{"formula": "LiZnN", "sg": "P4/nmm", "xc": "GGA-PBE", "energy difference ΔE with respect to the F-43m ordered configuration [meV/atom]": 86.51}